[HSEsol] LaAgIn5 (P4/mmm, no. 123): cell volume per atom = 24.9 Å3/atom